Simulation summary

[rev-vdW-DF2] pristine (111) facet of Al, ordered monolayer of the sulfonic acid C8H18O3S (R-SO3H → RSO3* + ½ H2, R = octyl) (remark: not checked against measurements; a thicker slab binds a little more weakly; a small difference, which magnifies errors): reaction energy per added molecule (on going from 3.63 to 4.15 per nm², negative if favourable) = -2.8 eV, reaction energy per added molecule (on going from 4.15 to 4.84 per nm², negative if favourable) = -1.7 eV
[BEEF-vdW on rev-vdW-DF2 geometries] unfunctionalized RuAl(110), ordered monolayer of the carboxylic acid C3H6O2 (R-COOH → RCOO* + ½ H2, R = ethyl) (remark: not checked against measurements; r2SCAN+rVV10's magnetism here may be an artefact; a small difference, which magnifies errors): reaction energy per added molecule (on going from 3.19 to 3.99 per nm², negative if favourable) = -1.2 eV, reaction energy per added molecule (on going from 3.99 to 5.32 per nm², negative if favourable) = -1.2 eV
[optB88-vdW on rev-vdW-DF2 geometries] pristine (110) facet of Cu, ordered monolayer of the carboxylic acid C19H38O2 (R-COOH → RCOO* + ½ H2, R = octadecyl) (remark: not checked against measurements; a thicker slab binds a little more weakly; a small difference, which magnifies errors): reaction energy per added molecule (on going from 3.72 to 4.46 per nm², negative if favourable) = -3.8 eV, reaction energy per added molecule (on going from 4.46 to 5.58 per nm², negative if favourable) = -2.9 eV
[BEEF-vdW on rev-vdW-DF2 geometries] bare rutile TiO2(110), ordered monolayer of the phosphonic acid C10H6F17O3P (R-PO(OH)2 → RPO3H* + H*, R = 1H,1H,2H,2H-perfluorodecyl, H* on a surface anion) (remark: not checked against measurements; sensitive to the slab's thickness; a small difference, which magnifies errors): reaction energy per added molecule (on going from 2.09 to 2.61 per nm², negative if favourable) = -2.4 eV, reaction energy per added molecule (on going from 2.61 to 3.49 per nm², negative if favourable) = -1.2 eV